Formula & Space group & Functional & Remark & Energy of mixing from LaYO3 and ScYO3 in the C2/m structure [meV/atom] \\
\hline
LaScY$_2$O$_6$ & Cm & PBEsol & doubtful: the cell and its end members may not have kept one structure & 27.95 \\